crystal, symmetry, case, functional, valence band maximum below the vacuum level [eV]
scheelite-type MoBaO4, #88, "(001) surface, slab thickness = 12.6 Å", DFT (LDA), 6.86